Compound, Space group, Case, Theory, Remark, Result
InGaZnO4, P2/m, "aluminum-for-gallium substitution adjacent to a vacancy on the oxygen sublattice, cation-ordered model, O sublattice site surrounded by 1 Ga + 3 In at 2.15 Å on average, spin moment 1 μB at charge +1 and 0 μB at charge 0, higher-energy local minimum at charge 0", HSE, "one charge is never the lowest (negative U); the pair isn't bound at some charges; from an extrapolated curve; such barriers missed their lab check, and real ones can be far lower", Marcus activation energy for electron capture by the defect in charge state +1 0.13 eV; Marcus barrier for hole capture in charge state 0 1.19 eV
OH-terminated amorphous SiO2 (4.1 OH nm⁻²), -, "reaction O-H* + GaMe3 → O-GaMe2* + CH4 (GaMe3 = trimethylgallium), 1.45 nm² surface unit cell", r2SCAN+rVV10, one patch of a glass that a learned potential made; the slab has a lower form, dTS(H–C) of the bond formed in the reaction 1.41 Å; dTS(Ga–O) of the bond formed in the reaction 3.04 Å; O–H separation at the saddle point for the bond that breaks 1.23 Å; Ga–C separation at the saddle point for the bond that breaks 2.15 Å; TS imaginary frequency (lower bound) 1001 cm⁻¹; ΔZPE‡ relative to the separated reactants -0.05 eV